Calculated properties

With HSE06-D3(BJ)//r²SCAN+rVV10, we obtain for the reaction O-H* + Ru(C6H6)(chd) → O-Ru(C6H6)(chd·H)* (Ru(C6H6)(chd) = (benzene)(1,3-cyclohexadiene)ruthenium) on methylated amorphous SiO₂ as a model for SiOCH, with 2.8 Si–CH₃ nm⁻² and 1.4 OH nm⁻² (supercell area of 1.45 nm²) (remark: not checked against measurements; one patch of a glass that a learned potential made; the slab may have a lower form) an adsorbed-product state energy with respect to the isolated reactants of -0.70 eV.
Calculations on a surface Hf atom (bonded to 6 O, and to F of the adsorbate; 3.2 Å below the adsorbate-free surface's top heavy atom; one of 2 alike) beside intact adsorbed HfF4 on HfO₂ (amorphous, 6.7 surface OH per nm²) (surface coverage 0.84 nm⁻²) with PBEsol ΔSCF on r²SCAN+rVV10 geometries (remark: its lab check passed, but had no case like this; one small patch, and a learned potential made the glass; its calibration, in a metal, may not carry over; less sure for a transition metal in a compound) yield a binding energy E_b of the hafnium 4f7/2 level with respect to the vacuum level of the surface without adsorbates (calibrated to one measured line) of 20.62 eV.
Calculations on the dissociative attachment process e + SnH₃(NH₂) → H + SnH₂(NH₂)⁻ in the gas phase with r²SCAN-D4//ωB97X-D3(BJ) (remark: not checked against measurements) yield a thermodynamic threshold energy at 0 K of 1.23 eV.
With r²SCAN on r²SCAN+rVV10 geometries, we obtain for a surface Ir atom (bonded to 9 Ir, and to N of the adsorbate; 0.1 Å above the adsorbate-free surface's top heavy atom; one of 2 alike) beside intact adsorbed N2H4 on clean Ir(111) (surface coverage 0.98 nm⁻²) a Bader charge on Ir in the ground state of 0.09 e and a q_Bader(Ir) with the core hole (hole charge included) of -0.07 e.
Calculations on gaseous GeI3 (name: triiodogermyl radical) with ωB97M-V without VV10//ωB97X-D3(BJ) yield a magnitude of the dipole moment of 0.57 D.
Calculations on a rutile TiO₂ supercell (8 formula units) with 1 Al and 1 P substituting for Ti atoms (lowest-energy configuration found, relaxed to zero stress, space group P1, parent rutile axes with a ≤ b) with PBEsol on r²SCAN+rVV10 geometries (remark: this method missed its lab check) yield an ε_∞,aa of 5.42, a clamped-ion permittivity along the b axis of 5.68 and a high-frequency dielectric constant along c of 6.70.
Calculations on a Cl atom (in BCl2; bonded to B) of reacted BCl3 (split into BCl2 (on Mo and O) and Cl (on Mo)) on p(2×1)-O/Mo(110) (0.5 ML, threefold hollow) (surface coverage 0.89 nm⁻²) with r²SCAN ΔSCF on r²SCAN+rVV10 geometries (remark: its lab check passed, but had no case like this; other products may be lower) yield a Cl 2p3/2 binding energy (referenced to the Fermi level, calibrated to one measured line) of 200.35 eV.
Calculations on an N atom (bonded to 1 Al at 1.87 Å and 3 Ga at 1.94 to 1.97 Å; 3.3 Å from the defect's centre; 6.1 Å into the Al0.25Ga0.75N from the interface at the N face (000-1) of Al0.25Ga0.75N) at an N vacancy (charge 0; spin moment 1 μB; 6.1 Å into the Al0.25Ga0.75N from the interface at the N face (000-1) of Al0.25Ga0.75N) in a stack of Al₂O₃-on-Al₀.₂₅Ga₀.₇₅N heterostructure with (0001) substrate orientation with r²SCAN ΔSCF on HSE06 geometries (remark: atoms' shifts narrowly missed their lab check; one small model of the interface; the glass has partly ordered; the mean of any spin-split line) yield a N 1s binding energy shift referenced to the average in the interior of defect-free Al₀.₂₅Ga₀.₇₅N of -0.27 eV.
Calculations on the reaction Rh(acac)(CO)2* + O* → Rh(CH3C(O)CHC(CH2)O)(CO)2* + OH* on Rh(111) precovered with 5.1 O per nm² (1.57 nm² cell, acac: acetylacetonate) with optB88-vdW//rev-vdW-DF2 (remark: the same calculation in rev-vdW-DF2 missed its lab check on clean surfaces' barriers; the clean surface's cell may differ in width) yield a ΔE_a,app (covered − clean), with gas-phase reference states of 1.30 eV.
With r²SCAN+rVV10, we obtain for a shorted capacitor of polar (Pca21) HfO2 (001) between N-ended VN(111) electrodes (8 cation planes thick, rock-salt VN strained to fit the film, abrupt single-domain model, polarization counted from cubic fluorite, at the interface that the polarization points toward) (remark: not checked against measurements; an electrode reconstructed; the film reconstructed here) an interface distance d from the film's terminal cations to the electrode's first atomic layer of 2.04 angstrom, a first-layer buckling of the electrode of 0.34 angstrom, an electrode Bader charge (half nearest the interface) of -3.55 e/nm², a mean O Bader charge (outermost O sites of the film) of -1.24 e and a maximum height of the film's O atoms above its outermost cation plane of 0.34 angstrom.
Calculations on the gas-phase reaction GeMe2F2 → GeMe2F + F with a collision-limit estimate on ωB97M(2)//PBE0-D3(BJ) (remark: not checked against measurements) yield a maximum possible log10 k∞ at 200 °C, k∞ in s⁻¹ of -44.0, a maximum possible log10 k∞ at 300 °C, k∞ in s⁻¹ of -33.3 and a maximum possible log10 k∞ at 400 °C, k∞ in s⁻¹ of -25.7.
With transition-state theory on optB88-vdW//r²SCAN+rVV10, we obtain for the reaction [C5HF6O2]* + MoO2Cl2 → Cl* + [C5HF6O2]MoO2Cl at a full inhibitor layer of hexafluoroacetylacetone (enol) (bound by Hhfac + NH2* → C5HO2F6* + NH3; 1.7 per nm²) on amorphous Si₃N₄ with 4.3×10¹⁴ cm⁻² NH₂ and 4.3×10¹⁴ cm⁻² NH (A = 1.16 nm², P = 10 Pa) (remark: not checked against measurements; its edge-sharing tetrahedra may be unusually reactive; one patch of a glass that a learned potential made; the slab has a lower form; with estimated vibrations) a common logarithm of the net per-site reaction rate in s⁻¹ at 250 °C, competition from other reactions ignored of -13.1, a common logarithm of the net per-site reaction rate in s⁻¹ at 400 °C, competition from other reactions ignored of -10.4 and a common logarithm of the net per-site reaction rate in s⁻¹ at 550 °C, competition from other reactions ignored of -8.7.